First-principles data

Lu3ScIn4 [I4/mmm] | r2SCAN | DOS within ~0.4 eV of EF: 0.696 states/eV per atom | max. Γ phonon freq. (computed cell): 195.2 cm^-1 | enthalpy of mixing ΔH_mix from the P4/mmm end members ScIn and LuIn: 5.862 meV atom⁻¹
AsPRh3 [I212121] | r2SCAN | DOS within ~0.4 eV of EF: 0.502 states/eV per atom | max. Γ phonon freq. (computed cell): 409.6 cm^-1
Al4CoSc3 [Im-3m] | PBEsol+SOC | DOS within ~0.4 eV of EF: 0.937 states/eV per atom | largest single-site spin moment (m_max): 1.160 μ_B | highest atom-resolved orbital moment mL in absolute value: 0.162 μ_B
BCTi2 [P-3m1] | WC | DOS within ~0.4 eV of EF: 0.378 states/eV per atom
RbK2WS4 [I-42m] | r2SCAN | DOS within ~0.4 eV of EF: 0.553 states/eV per atom | max. Γ phonon freq. (computed cell): 430.6 cm^-1
B2In5PSb6 [R3m] | BEEF-vdW | DOS within ~0.4 eV of EF: 0.094 states/eV per atom
HfNTa [P4/nmm] | HSEsol | DOS within ~0.4 eV of EF: 0.333 states/eV per atom
As2In5N2P [Imm2] | N12 | DOS within ~0.4 eV of EF: 0.047 states/eV per atom
CGe2Pb2Si3 [C2] | r2SCAN | DOS within ~0.4 eV of EF: 0.084 states/eV per atom | max. Γ phonon freq. (computed cell): 771.7 cm^-1 | enthalpy of mixing ΔH_mix from the I-42m end members CGe2Si5 and CGe2Pb5: 84.52 meV atom⁻¹
HfIn3N4 [Pm-3m] | LDA | DOS within ~0.4 eV of EF: 0.242 states/eV per atom | max. Γ phonon freq. (computed cell): 485.8 cm^-1 | enthalpy of mixing ΔH_mix from the Fm-3m end members HfN and InN: 160.3 meV atom⁻¹
SnSi3 [P3m1] | r2SCAN+rVV10 | DOS within ~0.4 eV of EF: 0.094 states/eV per atom
V3CrW2 [Amm2] | PBEsol | DOS within ~0.4 eV of EF: 0.908 states/eV per atom | G_VRH: 67.60 GPa | Young's modulus (Voigt–Reuss–Hill average): 186.1 GPa | max. Γ phonon freq. (computed cell): 311.3 cm^-1 | enthalpy of mixing ΔH_mix from the I4/mmm end members V2W and Cr2W: -34.20 meV atom⁻¹ | νH: 0.376
Bi3Ga7P2Sb2 [R3m] | PBEsol | DOS within ~0.4 eV of EF: 0.105 states/eV per atom
AgAuHf8Rh2 [I4/mmm], biaxially strained by -3% in the (110) plane, cell otherwise fixed | r2SCAN | DOS within ~0.4 eV of EF: 0.527 states/eV per atom | strain energy: 37.56 meV atom⁻¹ | mean in-plane stress (negative in compression): -10.90 GPa
HgSn8Zn3 [Pm-3m] | vdW-DF3-opt1 (remark: doubtful) | DOS within ~0.4 eV of EF: 0.339 states/eV per atom
C3GeMoTi [P3m1], -0.8% equibiaxial strain in (0001) | LDA | DOS within ~0.4 eV of EF: 0.196 states/eV per atom
Al2Ru3Ta [P4/mmm] | MS0 | DOS within ~0.4 eV of EF: 0.371 states/eV per atom
AsBiHg [P3m1] | r2SCAN | DOS within ~0.4 eV of EF: 0.225 states/eV per atom
TiSi [Fm-3m] | r2SCAN | DOS within ~0.4 eV of EF: 0.306 states/eV per atom | max. Γ phonon freq. (computed cell): 399.4 cm^-1
ZrTiAs [I4/mmm] | r2SCAN | DOS within ~0.4 eV of EF: 0.563 states/eV per atom
AuSbSr [Amm2] | r2SCAN | DOS within ~0.4 eV of EF: 0.213 states/eV per atom
Al2Co [P4/mmm] | LDA | DOS within ~0.4 eV of EF: 0.449 states/eV per atom
MoV8W [P-1] | PBEsol | DOS within ~0.4 eV of EF: 1.333 states/eV per atom | G_VRH: 48.53 GPa | Young's modulus (Voigt–Reuss–Hill average): 135.4 GPa | max. Γ phonon freq. (computed cell): 267.2 cm^-1 | enthalpy of mixing ΔH_mix from the I4/m end members MoV4 and WV4: 0.887 meV atom⁻¹ | νH: 0.395
Ca8Cd3Ag [P422] | HSE06 | DOS within ~0.4 eV of EF: 0.652 states/eV per atom
Ca2IrPdZn [Cm] | optB88-vdW | DOS within ~0.4 eV of EF: 0.379 states/eV per atom
Ta3Mo3Al2C4 [P-3m1] | SOGGA | DOS within ~0.4 eV of EF: 0.455 states/eV per atom
NbS8Ta2V [Pmm2] | r2SCAN+SOC | DOS within ~0.4 eV of EF: 0.414 states/eV per atom | largest single-site spin moment (m_max): 1.386 μ_B | highest atom-resolved orbital moment mL in absolute value: 0.013 μ_B
CoCu2Mg2Zn [C2/m] | HISS | DOS within ~0.4 eV of EF: 0.285 states/eV per atom | G_VRH: 41.30 GPa | Young's modulus (Voigt–Reuss–Hill average): 108.8 GPa | max. Γ phonon freq. (computed cell): 313.4 cm^-1 | enthalpy of mixing ΔH_mix from the R-3m end members Mg2CoZn3 and Mg2CoCu3: -43.74 meV atom⁻¹ | νH: 0.317
Co2MoTi3 [P4/mmm] | optB88-vdW | DOS within ~0.4 eV of EF: 0.974 states/eV per atom
Al2MnPd9 [P-3m1] | rVV10 | DOS within ~0.4 eV of EF: 0.797 states/eV per atom | spin polarisation near the Fermi level: 5.74 % | largest single-site spin moment (m_max): 3.758 μ_B
AuZn2 [C2/m] | r2SCAN | DOS within ~0.4 eV of EF: 0.234 states/eV per atom | max. Γ phonon freq. (computed cell): 199.2 cm^-1
La2W4SiGe3C2 [I4mm], -0.8% uniaxial strain along [110] | rev-vdW-DF2 | DOS within ~0.4 eV of EF: 0.453 states/eV per atom